Simulation summary

Ge dangling bond back-bonded to three Ge atoms near the GeO2/Ge(001) interface, 0.9 Å into the Ge from interface 1, total charge 0, reaction: among the atoms of Ge• + NH3, a step that breaks Ge-Ge and N-H and forms Ge-H and Ge-N; DFT (r2SCAN) (remark: one path at one site in one model; may include a change elsewhere in the stack; not checked against measurements); initial-state energy relative to the isolated neutral dangling bond and gas-phase NH3: -0.50 eV
Si dangling bond back-bonded to three C atoms near the interface of SiO2 on the polar faces of 4H-SiC (model 3), 0.6 Å into the 4H-SiC from interface 1, the Si face, (0001), of 4H-SiC against SiO2, total charge 0, reaction: Si• + NH3 → Si-NH2 + H; r²SCAN+rVV10 (remark: one path at one site in one model; the bonds that change differ from those named; the released atom ends up bonded, not free; not checked against measurements); initial-state energy relative to the isolated neutral dangling bond and gas-phase NH3: -1.27 eV; energy at the top of the minimum-energy path relative to the unreacted neutral dangling bond and isolated NH3: -0.62 eV; E_FS − E(DB⁰) − E(NH3, gas): -2.28 eV
Ga dangling bond back-bonded to three As atoms near the Al2O3/In0.5Ga0.5As(110) interface, 1.2 Å into the In0.5Ga0.5As from interface 1, the upper (110) face of In0.5Ga0.5As against Al2O3, total charge 0, reaction: Ga• + NH3 → Ga-NH2 + H; r²SCAN+rVV10 (remark: one path at one site in one model; the released atom ends up bonded, not free; not checked against measurements); initial-state energy relative to the isolated neutral dangling bond and gas-phase NH3: -0.31 eV; energy at the top of the minimum-energy path relative to the unreacted neutral dangling bond and isolated NH3: 0.72 eV
arsenic dangling bond with two Ga back-bond neighbors near the interface between Al2O3 and As-terminated GaAs(001), 0.7 Å into the GaAs from interface 1, the upper As-terminated (001) face of GaAs against Al2O3, total charge 0, reaction: among the atoms of As• + NH3, a step that breaks As-As, Al-N and N-H and forms As-N, As-H and Al-N; LC-ωPBE (remark: one path at one site in one model; the dangling bond's spin starts on another atom; not checked against measurements); initial-state energy relative to the isolated neutral dangling bond and gas-phase NH3: -0.62 eV; E_FS − E(DB⁰) − E(NH3, gas): 0.16 eV